| Compound | Space group | System | Functional | Remark | Result |
|---|---|---|---|---|---|
| Ti2AlC MAX phase | P63/mmc | - | r²SCAN | - | mean surface energy of the equilibrium morphology 2.20 J m-2; Wulff area ratio A_{hkl}/A_total for the dominant form 40 %; particle flatness (Wulff model) 1; elongation of the equilibrium crystal shape 1.09; sphericity of the Wulff shape 0.93; formation energy E_f of 5 nm NPs -0.546 eV per atom |
| Sc3AlN2 | P63/mmc | - | GGA-PBEsol | - | mean surface energy of the equilibrium morphology 1.63 J m-2; Wulff area ratio A_{hkl}/A_total for the dominant form 50 %; particle flatness (Wulff model) 1; elongation of the equilibrium crystal shape 1.27; sphericity of the Wulff shape 0.93; formation energy E_f of 5 nm NPs -1.336 eV per atom |
| cubic BaRh4As12 | No. 204 | - | r²SCAN+rVV10 | - | mean surface energy of the equilibrium morphology 0.96 J m-2; particle flatness (Wulff model) 1; elongation of the equilibrium crystal shape 1; sphericity of the Wulff shape 0.91; formation energy E_f of 5 nm NPs -0.442 eV per atom |
| tetragonal FeCuSn | No. 129 | - | r²SCAN | - | mean surface energy of the equilibrium morphology 1.04 J m-2; Wulff area ratio A_{hkl}/A_total for the dominant form 35 %; particle flatness (Wulff model) 1.467; elongation of the equilibrium crystal shape 1; sphericity of the Wulff shape 0.90; formation energy E_f of 5 nm NPs 0.236 eV per atom |
| Zr3Si | P42/n | - | r²SCAN | - | mean surface energy of the equilibrium morphology 1.91 J m-2; Wulff area ratio A_{hkl}/A_total for the dominant form 24 %; particle flatness (Wulff model) 1.03; elongation of the equilibrium crystal shape 1; sphericity of the Wulff shape 0.97; formation energy E_f of 5 nm NPs -0.292 eV per atom |
| orthorhombic Sr3Cu4Zn4 | No. 71 | - | r²SCAN+rVV10 | - | mean surface energy of the equilibrium morphology 0.90 J m-2; Wulff area ratio A_{hkl}/A_total for the dominant form 31 %; particle flatness (Wulff model) 1.022; elongation of the equilibrium crystal shape 1.08; sphericity of the Wulff shape 0.96; formation energy E_f of 5 nm NPs 0.053 eV per atom |
| ZnIn2SnSb4 | I-4 | - | r²SCAN+rVV10 | - | mean surface energy of the equilibrium morphology 0.63 J m-2; Wulff area ratio A_{hkl}/A_total for the dominant form 40 %; particle flatness (Wulff model) 1; elongation of the equilibrium crystal shape 1.01; sphericity of the Wulff shape 0.96; formation energy E_f of 5 nm NPs 0.023 eV per atom |
| orthorhombic NbSi | No. 62 | - | r²SCAN+rVV10 | - | mean surface energy of the equilibrium morphology 1.816 J m-2; Wulff area ratio A_{hkl}/A_total for the dominant form 39 %; particle flatness (Wulff model) 1.07; elongation of the equilibrium crystal shape 1.22; sphericity of the Wulff shape 0.91; formation energy E_f of 5 nm NPs -0.380 eV per atom |
| monoclinic CuMnO2 | No. 12 | - | r²SCAN+rVV10 | - | mean surface energy of the equilibrium morphology 0.91 J m-2; Wulff area ratio A_{hkl}/A_total for the dominant form 47 %; particle flatness (Wulff model) 1.61; elongation of the equilibrium crystal shape 1.43; sphericity of the Wulff shape 0.81; formation energy E_f of 5 nm NPs -1.454 eV per atom |
| tetragonal Ga2BiTe | No. 123 | face: (0 0 1) | GGA-PBEsol | - | mean surface energy of the equilibrium morphology 0.33 J m-2; particle flatness (Wulff model) 1; elongation of the equilibrium crystal shape 1.01; formation energy E_f of 5 nm NPs 0.019 eV per atom |
| TiVC2 | R-3m | - | GGA-PBEsol | - | mean surface energy of the equilibrium morphology 1.65 J m-2; Wulff area ratio A_{hkl}/A_total for the dominant form 100 %; particle flatness (Wulff model) 1; elongation of the equilibrium crystal shape 1; sphericity of the Wulff shape 0.81; formation energy E_f of 5 nm NPs -0.588 eV per atom |
| tetragonal Cd4MnTe5 | No. 82 | face: (1 3 1) | r²SCAN+rVV10 | - | mean surface energy of the equilibrium morphology 0.40 J m-2; Wulff area ratio A_{hkl}/A_total for the dominant form 64 %; particle flatness (Wulff model) 1; elongation of the equilibrium crystal shape 1.03; sphericity of the Wulff shape 0.914; formation energy E_f of 5 nm NPs -0.407 eV per atom |
| Sc4Mg | C2/m | - | r²SCAN+rVV10 | - | mean surface energy of the equilibrium morphology 1.30 J m-2; Wulff area ratio A_{hkl}/A_total for the dominant form 19 %; particle flatness (Wulff model) 1.051; elongation of the equilibrium crystal shape 1.01; sphericity of the Wulff shape 0.95; formation energy E_f of 5 nm NPs 0.264 eV per atom |
| hexagonal BeHfTe | No. 194 | - | r²SCAN+rVV10 | - | mean surface energy of the equilibrium morphology 0.53 J m-2; Wulff area ratio A_{hkl}/A_total for the dominant form 60 %; particle flatness (Wulff model) 3.15; elongation of the equilibrium crystal shape 1; sphericity of the Wulff shape 0.74; formation energy E_f of 5 nm NPs -0.379 eV per atom |
| trigonal Ti6Al2C | No. 164 | - | r²SCAN | - | mean surface energy of the equilibrium morphology 2.00 J m-2; Wulff area ratio A_{hkl}/A_total for the dominant form 32 %; particle flatness (Wulff model) 1; elongation of the equilibrium crystal shape 1.06; sphericity of the Wulff shape 0.94; formation energy E_f of 5 nm NPs -0.230 eV per atom |
| low-temperature monoclinic barium bismuth oxide | No. 14 | - | r²SCAN | - | mean surface energy of the equilibrium morphology 0.683 J m-2; Wulff area ratio A_{hkl}/A_total for the dominant form 27 %; particle flatness (Wulff model) 1.08; elongation of the equilibrium crystal shape 1.02; sphericity of the Wulff shape 0.95; formation energy E_f of 5 nm NPs -1.905 eV per atom |
| La2NiP | Cmcm | - | r²SCAN | - | mean surface energy of the equilibrium morphology 0.72 J m-2; particle flatness (Wulff model) 1.206; elongation of the equilibrium crystal shape 1.02; formation energy E_f of 5 nm NPs -0.836 eV per atom |
| Ti2CdC MAX phase | - | - | GGA-PBEsol | - | mean surface energy of the equilibrium morphology 1.89 J m-2; particle flatness (Wulff model) 1.14; elongation of the equilibrium crystal shape 1; sphericity of the Wulff shape 0.92; formation energy E_f of 5 nm NPs -0.377 eV per atom |
| rhombohedral Ni3AlO6 | No. 146 | - | r²SCAN | - | mean surface energy of the equilibrium morphology 1.349 J m-2; Wulff area ratio A_{hkl}/A_total for the dominant form 58 %; particle flatness (Wulff model) 1.11; elongation of the equilibrium crystal shape 1; sphericity of the Wulff shape 0.91; formation energy E_f of 5 nm NPs -1.494 eV per atom |
| Ta2NbB4 | Immm | - | r²SCAN | - | mean surface energy of the equilibrium morphology 2.937 J m-2; particle flatness (Wulff model) 1; elongation of the equilibrium crystal shape 1.05; sphericity of the Wulff shape 0.93; formation energy E_f of 5 nm NPs -0.599 eV per atom |
| tetragonal ScTiAs | No. 129 | - | r²SCAN | - | mean surface energy of the equilibrium morphology 1.44 J m-2; Wulff area ratio A_{hkl}/A_total for the dominant form 38 %; particle flatness (Wulff model) 1.179; elongation of the equilibrium crystal shape 1; sphericity of the Wulff shape 0.93; formation energy E_f of 5 nm NPs -0.914 eV per atom |
| hexagonal ScF3 (scandium trifluoride) | No. 191 | - | r²SCAN | with most of the surface rearranged | mean surface energy of the equilibrium morphology 0.42 J m-2; Wulff area ratio A_{hkl}/A_total for the dominant form 80 %; particle flatness (Wulff model) 1; elongation of the equilibrium crystal shape 2.188; sphericity of the Wulff shape 0.81; formation energy E_f of 5 nm NPs -4.178 eV per atom |
| tetragonal ZrGeTe | No. 129 | - | r²SCAN+rVV10 | - | mean surface energy of the equilibrium morphology 0.55 J m-2; Wulff area ratio A_{hkl}/A_total for the dominant form 68 %; particle flatness (Wulff model) 4.719; elongation of the equilibrium crystal shape 1; sphericity of the Wulff shape 0.64; formation energy E_f of 5 nm NPs -0.771 eV per atom |
| rhombohedral Ca2Zr7O16 | No. 148 | - | r²SCAN | - | mean surface energy of the equilibrium morphology 1.01 J m-2; Wulff area ratio A_{hkl}/A_total for the dominant form 84 %; particle flatness (Wulff model) 1; elongation of the equilibrium crystal shape 1.25; sphericity of the Wulff shape 0.837; formation energy E_f of 5 nm NPs -3.575 eV per atom |